BaLaMnN4 (space group P21/m) by r²SCAN → effective electron mass in the b direction 1.1 mₑ, electron effective mass along the c axis 1.4 mₑ, effective electron mass along a* 7.4 mₑ
Sr2CaS3 (space group Immm) by r2SCAN+rVV10 → CBM effective mass 0.42 mₑ
MnNi5 (space group P-62m) by r²SCAN → ε2^inter(0.5 eV) 77, ε2^inter(0.75 eV) 40, ε2^inter(1 eV) 41, ε2^inter(1.25 eV) 36, ε2^inter(1.5 eV) 31, ε2^inter(2 eV) 21
LaCo3Si2 (space group Imma) by r²SCAN → shortest Co–Si distance 2.30 angstrom, shortest La–Co distance 2.98 angstrom